{"compound": "Ta4GaTe3SeS4", "space_group": "R3m", "method": "DFT-PBEsol", "remark": "doubtful: the cell and its end members may not have kept one structure", "energy of mixing from Ta4GaTe4S4 and Ta4GaSe4S4 in the F-43m structure [meV/atom]": 7.146}